Calculations on TiCrGeC [P-3m1] with r²SCAN yield a normalized volume derivative of the magnetic moment, (V/M)(dM/dV) of 1.11 and an inverse volume compressibility of 158 GPa.